First-principles data

crystal, space group, system, method, remark, result
wurtzite-structure ZnO with 16.7% of its cation sites occupied by Cd, -, "zero stress, single Zn40Cd8O48 SQS, homogeneous polarization switching via the nonpolar h-BN-like phase", HSE06 on r²SCAN+rVV10 geometries, -, calculated band gap (at the transition state) 2.26 eV
polar orthorhombic (Pca21) Hf0.5Zr0.5O2 with N on 3.12% of the anion sites and compensating vacancies on 1.56% of the O sites, -, "stress-free, one quasi-random Hf16Zr16O61N2 cell, single domain, axis 1 the long one and 3 along the polarization as counted from fluorite", r²SCAN, not checked against measurements, elastic constant C11 375 GPa; elastic constant C22 397 GPa; elastic constant C33 403 GPa; elastic constant C23 133 GPa; elastic constant C13 112 GPa; elastic constant C12 145 GPa
adsorbed cyclo[CH(SiI3)CHCHCHCH] on the Si-terminated NbSi2(10-12) surface, -, -, detailed balance with unit sticking on rev-vdW-DF2, this method missed its lab check on binding energies, log10 of the desorption rate constant in s⁻¹ (200 °C) 3.8; log10 of the desorption rate constant in s⁻¹ (300 °C) 6.6; log10 of the desorption rate constant in s⁻¹ (400 °C) 8.6
wurtzite AlN, P63mc, "Sb on Al's site, charge -2, no free-carrier scattering, 1e20 defects/cm³, averaged over directions", r²SCAN + T-matrix and Boltzmann transport, this method missed its lab check on dopants that give free carriers; the defect's scattering is probably a little low, reduction of the lattice thermal conductivity at 300 K 76 %; added thermal resistivity at 300 K 9.4 m K/kW
α-cristobalite SiO2(101) with 4.9 × 10¹⁴ F atoms per cm², -, "etch step (*O)SiF3 + CH3F(g) → *OCH3 + SiF4(g) (CH3F breaking the last Si-O back bond; once the site has reacted with 2 HF), surface area of 1.63 nm² per cell", r²SCAN+rVV10, -, Si-F distance at the transition state (a bond that the reaction forms) 1.65 Å; O-C distance at the transition state (a bond that the reaction forms) 2.36 Å; F-C distance at the transition state (a bond that the reaction breaks) 2.13 Å; Si-O distance at the transition state (a bond that the reaction breaks) 1.82 Å; lower bound on the transition state's imaginary frequency 398 cm-1
"P-doped 3C-SiC (F-43m, 4.5×10²⁰ cm⁻³, 0.926% of C sites substituted)", -, "periodically repeated neutral dopants, lattice constants fixed at the undoped r2SCAN values, no SOC", r²SCAN, the same calculation in HSE06 missed its lab check, calculated change in the band gap (undoped host with as many electrons in jellium) -0.004 eV; optical effective mass (undoped host with as many electrons in jellium) 0.326 m_e; unscreened plasma energy (undoped host with as many electrons in jellium) 1.38 eV
Hf1 O4 Zr1, "P2_1, no. 4", "C_Zr, alloy with an ordered atomic arrangement", r²SCAN with HSE06 band edges, an unsure finite-size correction; the carriers may be the host's own; a charge may not be stable; the host's gap may be too narrow, transition level above valence band (-3/-4) 5.31 eV; transition level below conduction band (-3/-4) 0.39 eV
bixbyite In2O3, -, "P_O, total magnetic moment 1 μB for q = +4 and 0 μB for q = +3", DD-r²SCAN, it has rearranged away from the named sites; one charge is never the lowest (negative U), mass-weighted displacement ΔQ between the charge states (+4/+3) 8.24 amu^½ Å; largest displacement of an atom between the charge states (+4/+3) 0.69 Å
"gadolinium-doped Hf0.5Zr0.5O2, monoclinic P21/c polymorph, 18.8% cation-site substitution, 4.69% of O sites vacant as compensation", -, "zero stress, one Hf13Zr13Gd6O61 special quasirandom structure (SQS)", HSE, not checked against measurements, shortest edge of the pseudocubic cell 5.220 Å; middle edge of the pseudocubic cell 5.230 Å; longest edge of the pseudocubic cell 5.359 Å
amorphous indium-zinc oxide (1:3 In:Zn), -, "O atom (bonded to 4 Zn; 3.00 Å from the defect) at interstitial H (charge -1; as H on metal; nearest metals Zn at 1.7 Å, Zn at 1.7 Å, Zn at 2.6 Å, In at 3.0 Å and Zn at 3.1 Å)", r²SCAN, "not checked against measurements; a learned potential made the glass; usually not the lowest form at this charge; includes a lasting rearrangement of the glass; without the cell's charged background, about 0.2 eV higher per unit of positive charge; with the core hole its sign may differ", initial-state O 1s binding-energy shift (relative to its element's mean in the defect-free film) -0.16 eV; initial-state O 1s binding-energy shift (relative to the same atom without the defect) 0.26 eV
"In-Ga-Zn oxide (amorphous, 2:2:1 metal atomic ratio)", -, "Zn atom (bonded to 5 O; 2.60 Å from the defect) at interstitial H (charge +1; as a hydroxyl; nearest metals Ga at 2.3 Å, Zn at 2.6 Å, Ga at 2.9 Å, In at 3.1 Å and Ga at 3.2 Å)", r²SCAN, "not checked against measurements; a learned potential made the glass; includes a lasting rearrangement of the glass; without the cell's charged background, about 0.2 eV higher per unit of positive charge; with the core hole its sign may differ", initial-state Zn 1s binding-energy shift (relative to its element's mean in the defect-free film) 0.42 eV; initial-state Zn 1s binding-energy shift (relative to the same atom without the defect) -0.03 eV
amorphous indium-zinc oxide (1:5 In:Zn), -, "O atom (neighbours Zn at 1.90 Å (which has 3 O), Zn at 1.92 Å (4 O), Zn at 2.01 Å (4 O), Zn at 2.04 Å (4 O); 2.4 Å from the defect) at an O vacancy (charge +2; the missing O was bonded to 4 Zn; nearest metals Zn at 1.9 Å, Zn at 2.3 Å, Zn at 2.3 Å, Zn at 2.6 Å and Zn at 3.1 Å)", HSE06 ΔSCF on r²SCAN geometries, "not checked against measurements; a learned potential made the glass; without the cell's charged background, about 0.2 eV higher per unit of positive charge", core-level O 1s binding-energy shift (relative to its element's mean in the defect-free film) -0.05 eV
"In-Ga-Zn oxide (amorphous, 1:3:2 metal atomic ratio)", -, "Ga atom (bonded to 4 O; 3.11 Å from the defect) at an O vacancy (charge 0; the missing O was bonded to 1 In, 1 Ga and 1 Zn; nearest metals Zn at 1.5 Å, Ga at 1.6 Å, In at 2.5 Å, Ga at 3.1 Å and Ga at 3.1 Å)", r²SCAN, not checked against measurements; a learned potential made the glass; with the core hole its sign may differ, initial-state Ga 1s binding-energy shift (relative to its element's mean in the defect-free film) 0.28 eV; initial-state Ga 1s binding-energy shift (relative to the same atom without the defect) 0.12 eV
Si-O bond-breaking step in wet etching of low-k SiCOH (modeled by the Si(CH3)(OH)2-OSiH3 cluster) by aqueous HF2⁻, -, "3 extra explicit H2O, [etchant] = 1 M, associative pathway", LC-ωPBE-D3(BJ)/SMD//B3LYP-D4, this method missed its lab check, "Gibbs energy of the reactant complex relative to the separated reactants (25 °C) 17.0 kJ/mol; Gibbs energy of the first transition state relative to the separated reactants (Si-F forms and H transfer, 25 °C) 65.1 kJ/mol; Gibbs energy of the intermediate relative to the separated reactants (adduct, 25 °C) 52.0 kJ/mol; Gibbs energy of the second transition state relative to the separated reactants (Si-O breaks and H transfer, 25 °C) 59.3 kJ/mol; Gibbs energy of the product complex relative to the separated reactants (25 °C) 15.5 kJ/mol"
Al1 Ni1, "Pm-3m, no. 221", Zr_Al, PBEsol on r²SCAN geometries, not checked against measurements, solution energy (against bulk Zr and bulk Al) 1.06 eV
amorphous form of Ga2O3, -, "Ga atom (bonded to 4 O; 3.80 Å from the defect) at an O vacancy holding one H (charge -1; as H on metal; the missing O was bonded to 4 Ga; nearest metals Ga at 1.9 Å, Ga at 2.1 Å, Ga at 2.2 Å, Ga at 2.3 Å and Ga at 3.2 Å)", r²SCAN, "such values missed their lab check; a learned potential made the glass; metals trap two of the electrons, and in HSE06 such forms are almost never as stable as charge +1", quadrupole coupling C_Q of ⁷¹Ga -18.1 MHz; field-gradient asymmetry η 0.32
t-phase Hf0.5Zr0.5O2 (P42/nmc) with 9.38% Mg (cation-site basis) and 4.69% compensating O vacancies (O-site basis), -, "zero stress, one Zr15Hf14Mg3O61 special quasirandom structure (SQS)", r²SCAN+rVV10, -, effective coordination number of Mg 5.6; mean bond length of Mg 2.123 Å; effective coordination number of Hf 6.7; mean bond length of Hf 2.129 Å; effective coordination number of Zr 6.8; mean bond length of Zr 2.157 Å
CuAl2, I4/mcm, Co on Cu's site, PBEsol on r²SCAN geometries, not checked against measurements, solution energy (against bulk Co and bulk Cu) -0.74 eV
a-InGaZnO (In:Ga:Zn = 10:1:1) with one O atom replaced by N, -, "in place of an O atom that had three In nearest neighbors at 2.01, 2.12 and 2.14 Å", r²SCAN, "a learned potential made the glass; not checked against measurements, and a related check on crystals missed; one site in one model", transition level above valence band (+1/-1) 0.78 eV
H-terminated Si(111) (one H per surface Si atom), -, "etch step (*Si)3Si• + Cl2(g) → (*Si)3SiCl + Cl(g) (the dangling bond taking Cl from Cl2), simulation cell of 1.15 nm²", RPBE//r²SCAN+rVV10, not checked against measurements; other bonds change too, desorption energy of the gaseous product 1.14 eV
C, "Fd-3m, no. 227", "Ni_C, total magnetic moment 1 μB for q = +1 and 2 μB for q = 0", DD-r²SCAN, the spin is unsure; such values missed their lab check, "relaxation energy (charge +1, from the geometry of charge 0) 0.21 eV; Huang Rhys factor (charge +1, from the geometry of charge 0) 4.4; effective phonon energy (charge +1, along the +1/0 configuration coordinate) 48 meV; relaxation energy (charge 0, from the geometry of charge +1) 0.22 eV; Huang Rhys factor (charge 0, from the geometry of charge +1) 4.4; effective phonon energy (charge 0, along the +1/0 configuration coordinate) 49 meV"
In1 Pd3, "Pm-3m, no. 221", -, RPBE, not checked against measurements, electron-phonon coupling constant λ 0.253; transport electron-phonon coupling constant λ_tr 0.261; logarithmic average phonon energy ω_log 9.16 meV
amorphous form of InGaZnO4, -, "O atom (bonded to 2 In and 2 Zn at 2.02 to 2.16 Å), quenched sample no. 4, free of defects", LAK on r²SCAN geometries, "such values missed their lab check; a learned potential made the glass; the sign means little, as η is near 1", quadrupole coupling C_Q of ¹⁷O 1.53 MHz
"native oxide of tungsten, modeled as amorphous WO3 with 4.1 OH per nm²", -, "reaction O-H* + Mo(NtBu)2(NMe2)2 → O-Mo(NtBu)2(NMe2)* + HNMe2 (Mo(NtBu)2(NMe2)2 = bis(tert-butylimido)bis(dimethylamido)molybdenum), 1.46 nm² slab cell, gas phase at 10 Pa", transition-state theory on HSE06-D3(BJ)//r²SCAN+rVV10, r2SCAN+rVV10 missed its lab check on sticking probabilities; an upper limit; no saddle was found; one patch of a glass that a learned potential made, log10 of the reaction probability per collision (250 °C) 0.0